{"formula": "Sc4Ir3", "sg": "#166", "case": "(0001)-oriented surface, d_slab = 14.6 Å", "xc": "mBEEF", "electronic DOS in a window of about ±0.2 eV centered on the Fermi energy [states/eV per atom]": 0.594}
{"formula": "Cr2AlC (chromium aluminum carbide)", "sg": "#166", "xc": "DFT-PBEsol", "electronic DOS in a window of about ±0.2 eV centered on the Fermi energy [states/eV per atom]": 0.823, "Fermi velocity averaged over the Fermi surface [10⁵ m/s]": 2.272, "degree of spin polarisation around E_F [%]": -34.27, "maximum local spin moment [Bohr magnetons]": 0.555}
{"formula": "Ti2RuAu", "sg": "#123", "case": "(110)-oriented surface, d_slab = 10.7 Å", "xc": "hybrid DFT (HSE06)", "remark": "doubtful", "electronic DOS in a window of about ±0.2 eV centered on the Fermi energy [states/eV per atom]": 0.643}
{"formula": "TaMoS3Se", "sg": "Pmc21", "case": "sheet, 1 layer", "xc": "rVV10", "electronic DOS in a window of about ±0.2 eV centered on the Fermi energy [states/eV per atom]": 0.459}
{"formula": "Ni2SnSb", "sg": "#187", "case": "(11-20)-oriented surface, d_slab = 9.8 Å", "xc": "DFT-PBEsol", "electronic DOS in a window of about ±0.2 eV centered on the Fermi energy [states/eV per atom]": 0.620}
{"formula": "Pt3Cu4", "sg": "I4/mmm", "case": "(101) surface, 8.2 Å film", "xc": "HSEsol", "electronic DOS in a window of about ±0.2 eV centered on the Fermi energy [states/eV per atom]": 0.441}
{"formula": "LiC6", "sg": "P6/mmm", "xc": "WC", "electronic DOS in a window of about ±0.2 eV centered on the Fermi energy [states/eV per atom]": 0.161}
{"formula": "ThSb", "case": "(110) film, about 11 Å thick, with Ce for the outermost Th", "xc": "DFT-PBEsol", "electronic DOS in a window of about ±0.2 eV centered on the Fermi energy [states/eV per atom]": 2.384, "degree of spin polarisation around E_F [%]": 67.05, "maximum local spin moment [Bohr magnetons]": 0.835}
{"formula": "MnFe2Ni3", "sg": "#123", "xc": "SCAN+rVV10", "electronic DOS in a window of about ±0.2 eV centered on the Fermi energy [states/eV per atom]": 0.562, "degree of spin polarisation around E_F [%]": -38.56, "maximum local spin moment [Bohr magnetons]": 3.397}
{"formula": "Y3Ir2AgIn3", "sg": "#189", "case": "(10-10)-oriented surface, d_slab = 19.7 Å", "xc": "DFT-PBEsol", "remark": "doubtful", "electronic DOS in a window of about ±0.2 eV centered on the Fermi energy [states/eV per atom]": 0.581}
{"formula": "Ti5In2Sb", "sg": "#139", "case": "(100)-oriented surface, d_slab = 10.4 Å", "xc": "HSE12s", "electronic DOS in a window of about ±0.2 eV centered on the Fermi energy [states/eV per atom]": 0.645}
{"formula": "ScNbSi", "sg": "#129", "case": "(100)-oriented surface, d_slab = 3.8 Å", "xc": "DFT-PBEsol", "electronic DOS in a window of about ±0.2 eV centered on the Fermi energy [states/eV per atom]": 1.071}
{"formula": "NiCu2Al2", "case": "(010) thin film, ~7 Å thick ({001} of the parent tetragonal lattice), outermost Al replaced by Sn", "xc": "DFT-PBEsol", "remark": "doubtful", "electronic DOS in a window of about ±0.2 eV centered on the Fermi energy [states/eV per atom]": 0.455}
{"formula": "Mo2RuCu", "sg": "#99", "case": "(110)-oriented surface, d_slab = 4.5 Å", "xc": "DFT (r2SCAN)", "remark": "doubtful", "electronic DOS in a window of about ±0.2 eV centered on the Fermi energy [states/eV per atom]": 0.788}
{"formula": "VRh3Ga2", "sg": "#123", "case": "(110)-oriented surface, d_slab = 6.0 Å", "xc": "HSE12s", "electronic DOS in a window of about ±0.2 eV centered on the Fermi energy [states/eV per atom]": 0.470}
{"formula": "Ti5Sb3", "sg": "#140", "case": "(101)-oriented surface, d_slab = 12.0 Å", "xc": "MS-B86bl", "electronic DOS in a window of about ±0.2 eV centered on the Fermi energy [states/eV per atom]": 0.922}